Computed values

NdMg2 (100) on a ZnSe2 (100) substrate
functional: r2SCAN+rVV10
remark: this method failed a lab check: work of separation
work of separation: 3.57 J/m²

BaAg2In5 in Immm
functional: DFT (r2SCAN)
bulk modulus: 50 GPa

I41/amd Sn(101) on P-3m1 PtSe2(0001), fit 2
functional: r2SCAN+rVV10
work of separation: 0.534 J/m²
shortest distance across: 2.98 Å
contact potential: -0.539 eV

K2O (111)/Ga2Te5 (100)
functional: r2SCAN+rVV10 with HSE06 band edges
valence offset (film less substrate): 0.137 eV
conduction offset (film less substrate): 1.86 eV

In0.3125Ga0.6875As0.75P0.25/Al0.25Ga0.75As0.8125P0.1875 on GaAs(001)
functional: HSE06+SOC
electron barrier from the first layer into the second: 0.416 eV
hole barrier from the first layer into the second: 0.189 eV
calculated first layer's gap: 1.16 eV
calculated second layer's gap: 1.77 eV

Pb3O4 (100)/HfGeO4 (001)
functional: r2SCAN+rVV10 with HSE06 band edges
valence offset (film less substrate): 1.74 eV
conduction offset (film less substrate): -2.77 eV

LaOCl (001) on a Ge (100) substrate
functional: r2SCAN+rVV10
work of separation: 0.345 J/m²
shortest distance across: 3.56 Å
interface dipole: 0.893 eV

GaAs/In0.25Al0.4375Ga0.3125As0.0625P0.9375 heterojunction grown on GaAs(001)
functional: HSE06+SOC
hole barrier from the first layer into the second: 0.636 eV
calculated first layer's gap: 1.30 eV

PtO2 (010)/YScO3 (100)
functional: r2SCAN+rVV10 with HSE06 band edges
valence offset (film less substrate): 1.68 eV
conduction offset (film less substrate): -2.51 eV

Rb2Np3Te6 in C2/m
functional: DFT (r2SCAN)
largest atomic moment: 3.71 μB
magnetisation: 0.28 T
lead of parallel spins over the best other order: 4 meV per magnetic atom

Re (0001) on a cubic CdS (111)A substrate
functional: r2SCAN+rVV10
shortest distance across: 2.32 Å
interface dipole: 0.439 eV

NaCl (100) on a ZnTe (100) substrate
functional: r2SCAN+rVV10
work of separation: 0.238 J/m²
shortest distance across: 2.59 Å
interface dipole: -1.35 eV